Simulation summary

Task: estimate the HSE result for cubic CdS(100) on top of tetragonal CdSnP$_{2}$(100), lattice match 2 (remark: not checked against measurements).
Answer: VBO (CdS relative to CdSnP$_{2}$) -0.69 eV and CBO (CdS relative to CdSnP$_{2}$) 0.21 eV

Q: What does r2SCAN+rVV10 give for tetragonal MoSi$_{2}$(001) on tetragonal BaWO$_{4}$(001)?
A: The shortest interatomic distance across the interface is 1.67 Å and the interface dipole Δ is 1.28 eV.

Q: What does r2SCAN+rVV10 give for Au(111) on a rock salt-structured BaO(001) substrate (remark: this method failed a lab check: a work of adhesion's change between two substrates)?
A: The reversible work per unit area to separate the interface into two free surfaces is 0.80 J/m2, the adhesion energy W$_{ad}$ (capped at twice the metal's surface energy) is 0.80 J/m2 and the wetting angle θ is 110 degrees.

Q: What does r2SCAN with HSE06 band edges give for ZrIr$_{2}$/3C-SiC(001) (remark: this method failed its lab check)?
A: The n-type Schottky barrier height is 0.85 eV and the p-type Schottky barrier height is 1.37 eV.

Task: estimate the r2SCAN+rVV10 result for W(110) on a scheelite-structured BaWO$_{4}$(101) substrate (remark: this method failed a lab check: a work of adhesion's change between two substrates).
Answer: reversible work per unit area to separate the interface into two free surfaces 0.71 J/m2, adhesion energy W$_{ad}$ (capped at twice the metal's surface energy) 0.71 J/m2 and wetting angle θ 145 degrees

Q: What does r²SCAN give for Pd2Ge on β-Ga2O3(100)?
A: The interfacial energy is 1.78 J/m2.

Q: What does r2SCAN+rVV10 give for cubic TiW(100) [bcc (100)] on MoSi2-type OsAl$_{2}$(001) (remark: this method failed a lab check: work of separation)?
A: The work per unit area to separate the interface into two free surfaces is 4.70 J/m2.

Q: What does r2SCAN with HSE06 band edges give for LaOs$_{2}$/Si(111) (remark: this method failed its lab check)?
A: The n-type Schottky barrier height is 0.58 eV and the p-type Schottky barrier height is 0.53 eV.